First-principles data

With LAK on r2SCAN geometries, we obtain for a Zn atom (bonded to 4 O; 3.72 Å from the defect) at an O vacancy with one H 3.7 Å away (charge -1; as H on metal; the missing O was bonded to 4 Zn; the metals nearest to the vacant site are Zn at 1.3 Å, Zn at 1.7 Å, Zn at 1.7 Å, Zn at 2.8 Å and In at 3.3 Å) in amorphous oxide of In and Zn in the atomic ratio 1:3 (remark: such values missed their lab check; a learned potential made the glass; it may ionize in a larger cell; metals trap two of the electrons, and in HSE06 such forms are almost never as stable as charge +1; includes a lasting rearrangement of the glass) a QCC C_Q for Zn-67 of -17.7 MHz.
With r2SCAN on r2SCAN+rVV10 geometries, we obtain for the reaction Hf-O + H2 → Hf-H + H-O of one molecule with one Hf-O bond in HfAl₂O₅ in the amorphous state (at one 1.93 Å bond picked for a low transition state, with the attacked Hf bonded to 7 O, and the leaving O to 2 Hf at an angle of 150° to the bond) (remark: barely checked against measurements; a learned potential made the glass; probably about 0.2 eV too low, to judge by coupled cluster on molecules; the search is unsure in glasses with a metal; the attacked bond doesn't fully break) a transition state energy ETS (referenced to the free gas and pristine glass) of 1.52 eV and a transition-state energy above the molecule's lowest state beside the bond of 0.85 eV.
Calculations on atomic N adsorbed on hydroxylated MgO(111), with 13.1 bridging OH per nm² (coverage 1.09 per nm², reacted: NH (with H from the surface, on O)) with RPBE-D3//r2SCAN+rVV10 (remark: not checked against measurements; other products may be lower) yield a reactive adsorption energy relative to the gas-phase molecule (negative = exothermic) of -2.35 eV.
With PBEsol on HSE06 geometries, we obtain for the (C_Si + Ti_Si) complex in beta-Si₃N₄ in P6₃/m (charge +1, spin 1/2, about C1 symmetry) a spin population summed over all C atoms of 0.00 electrons, a spin population summed over all N atoms of 0.97 electrons, a spin population summed over all Si atoms of 0.03 electrons and a spin population summed over all Ti atoms of 0.00 electrons.
Calculations on an adsorbed layer of atomic oxygen on the Ni/Si-terminated NiSi(010) surface (axes b < a < c, 10.4 O atoms/nm²) with r2SCAN+rVV10 on rescaled rev-vdW-DF2 geometries (remark: the same calculation in rev-vdW-DF2 missed its lab check on pure metals) yield an average adsorption energy per O atom relative to H₂O(g) − H₂(g), negative if exothermic of -1.33 eV.
Calculations on AlAs in F4̄3m (in tension along [221], other stresses relaxed) with DFT-PBEsol yield a true tensile stress at 1% strain of 1.15 GPa, a true tensile stress at 2.5% strain of 2.80 GPa, a true tensile stress at 5% strain of 5.38 GPa, a true tensile stress at 7.5% strain of 7.70 GPa, a true tensile stress at 10% strain of 9.71 GPa and a true tensile stress at 12.5% strain of 11.4 GPa.
Calculations on a surface Zn atom (bonded to 3 O, and to N of the adsorbate; 1.1 Å below the adsorbate-free surface's top heavy atom) beside the adsorbed product of the step O-H* + In(NMe2)3 → O-In(NMe2)2* + HNMe2 on hydroxyl-terminated wurtzite ZnO(0001) with bridging OH at a surface density of 5.6 nm⁻² (coverage 0.92 per nm²) with r2SCAN ΔSCF on r2SCAN+rVV10 geometries (remark: its lab check passed, but had no case like this; the slab has an unscreened polarization field; the slab's own field lowers the top's lines by roughly 0.2 eV against the substrate's; the product may have lower forms) yield an initial-state Zn 2p3/2 chemical shift referenced to the substrate signal of 0.18 eV.
Calculations on the band of the symmetric Si-Cl stretch of Cl bonded to Si (mixed with the skeletal bend at Si bonded to two Cl, O and Si; the 3rd highest in wavenumber of 3 such; one mode per cell) at the reacting site before the step O-Si(SiCl3)Cl2* + H2O → O-Si(SiCl3)Cl(OH)* + HCl (earlier: Si2Cl6 binds at O-H and loses Cl as HCl; SiCl3 = trichlorosilyl) on OH-terminated amorphous InGaZnO₄ (6.9 OH nm⁻²) (1.2 nm² cell) with r2SCAN+rVV10 (remark: such values missed their lab check in r2SCAN+rVV10; one small patch, and a learned potential made the glass) yield a harmonic normal-mode frequency of 368 1/cm and a harmonic frequency of the deuterated isotopologue (D replacing H) of 366 1/cm.
With DFT (r2SCAN), we obtain for an O atom (bonded to 2 Ga and 1 Zn; 2.64 Å from the defect) at an O vacancy (charge +2; the missing O was bonded to 2 Ga and 1 Zn; nearest metals Zn at 2.4 Å, Ga at 2.5 Å, Ga at 2.8 Å, Ga at 2.9 Å and Zn at 3.3 Å) in amorphous oxide of Ga and Zn in the atomic ratio 2:1 (remark: not checked against measurements; a learned potential made the glass; without the cell's charged background, about 0.2 eV higher per unit of positive charge; with the core hole its sign may differ) an O 1s BE shift (initial state only) vs. mean O BE of the defect-free film of 0.33 eV and an initial-state contribution to the O 1s binding energy shift, referenced to the same atom with no defect present of 0.40 eV.
With DFT (r2SCAN), we obtain for an ordered substitutional alloy with Rh occupying 1/16 of the Mo sites in Mo in Im3̄m (neutral Mo15Rh cell of symmetry Pm-3m, in tension along [100], other stresses relaxed) a lateral strain ε_lat parallel to [010] at 12.5% axial extension of -3.7 %, a lateral strain ε_lat parallel to [010] at 13.8% axial extension of -4.2 % and a lateral strain ε_lat parallel to [010] at 15% axial extension of -4.7 %.
With ωB97X-D3(BJ), we obtain for the TS of the protolysis Ta(CH₃)₃ClI(g) + HI(g) → Ta(CH₃)₃I₂(g) + HCl(g) (singlet path) a r(Ta–Cl) for the bond being broken of 2.55 Å, a Mayer bond order of the scissile tantalum–chlorine bond of 0.66, a r(H–I) for the bond being broken of 1.79 Å, a Mayer bond order of the scissile hydrogen–iodine bond of 0.60, a bond-forming Ta···I distance of 2.98 Å and a Mayer's bond order for the nascent tantalum-iodine bond of 0.53.
Calculations on an In atom (bonded to 3 O and 2 H; to 5 O without the defect; 1.86 Å from the defect) at an O vacancy with two H 4.1 and 4.2 Å away (charge 0; as two H on metals; the missing O was bonded to 4 In; the metals nearest to the vacant site are In at 2.3 Å, In at 2.6 Å, In at 2.6 Å, In at 2.8 Å and Zn at 3.0 Å) in amorphous oxide of In and Zn in the atomic ratio 1:2 with HSE06 on r2SCAN geometries (remark: such values missed their lab check, which had only other elements; a learned potential made the glass) yield a QCC C_Q for In-115 of -199 MHz.